Calculated properties

Al3 Fe2 Pd1 (P-3m1) | DFT (PBEsol) | formation energy: -0.53 eV per atom